a free-standing (110) slab of tetragonal (P42/nmc) ZrO$_2$ with 5 cation layers (symmetry-restricted bare slab, Miller indices for a 3.6 × 3.6 × 5.2 Å cell) was studied in PBEsol on r2SCAN+rVV10 geometries (remark: not checked against measurements), where its energy of the crystal that it was cut from relative to the bulk monoclinic (P21/c) phase equals 78.7 meV per cation.
Within PBEsol on r2SCAN+rVV10 geometries, a free-standing (100) slab of cubic (Fm-3m) HfO$_2$ with 5 cation layers (symmetry-restricted, without adsorbates) (remark: not checked against measurements) is found to have an energy of the crystal that it was cut from relative to the bulk monoclinic (P21/c) phase of 203.4 meV per cation.